Calculations on 21R-silicon carbide (-0.75% uniaxial strain along [0001]) with PET-OMat-S (machine-learned potential) yield a strain energy of 1.059 meV atom⁻¹ and a σ_uniaxial (tensile > 0) of -4.146 GPa.
With GGA-PBE, we obtain for a 2D slab of S2 Se1 Te1 Zr2 (+1.5% biaxial strain in its plane) a strain energy of 3.722 meV atom⁻¹ and a mean in-plane 2D stress (positive = tensile) of 1.023 N/m.
Calculations on Ge1 O6 Si2 in #5 (-1.2% uniaxial strain along [001]) with rigid-ion Morse (force field) yield a strain energy of 0.488 meV atom⁻¹ and a σ_uniaxial (tensile > 0) of -0.942 GPa.
Calculations on Ge1 Si2 Sn1 in #156 (+2.4% biaxial strain in the (11-20) plane, other dimensions held) with SevenNet-l3i5 (machine-learned potential) yield a strain energy of 12.26 meV atom⁻¹ and an average in-plane stress (σxx + σyy)/2 (tensile > 0) of 3.138 GPa.
Calculations on Cd1 Sn1 Te2 in #160 (+1.5% shear strain between [1-100] and [11-20]) with optB88-vdW yield a strain energy of 0.285 meV atom⁻¹ and a τ_shear of 0.167 GPa.
With HSE06+D3(BJ), we obtain for In1 N2 Sc1 in #166 (+1.5% uniaxial strain along [1-100]) (remark: doubtful: it includes the strain energy of another functional's geometry) a strain energy of 10.43 meV atom⁻¹.
Calculations on InGa3O6 in Cm (+0.75% uniaxial strain along [010]) with GFN1-xTB (tight binding) yield a strain energy of 0.392 meV atom⁻¹ and a σ_uniaxial (tensile > 0) of 1.397 GPa.
Calculations on SiO2 in C2221 (+2% uniaxial strain along [001]) with LAK yield a strain energy of 0.443 meV atom⁻¹ and a σ_uniaxial (tensile > 0) of 1.072 GPa.
With rev-vdW-DF2, we obtain for titanium dioxide in #154 (-0.8% biaxial strain in the (0001) plane) a strain energy of 5.119 meV atom⁻¹ and an average in-plane stress (σxx + σyy)/2 (tensile > 0) of 1.174 GPa.
Calculations on SiGe7 in Pmm2 (-1% biaxial strain in the (100) plane) with CHGNet 0.3.0 (machine-learned potential) yield a strain energy of 0.349 meV atom⁻¹ and an average in-plane stress (σxx + σyy)/2 (tensile > 0) of -0.182 GPa.
With MACE-MPA-0+D3(BJ) (machine-learned potential), we obtain for Cl6 Mg2 Zn1 in #12 (+1% biaxial strain in the (001) plane) a strain energy of 1.272 meV atom⁻¹ and an average in-plane stress (σxx + σyy)/2 (tensile > 0) of 0.928 GPa.
With DFT-LDA, we obtain for Ge3 Si5 in #38 (-2.4% uniaxial strain along [010]) a strain energy of 6.012 meV atom⁻¹ and a σ_uniaxial (tensile > 0) of -3.887 GPa.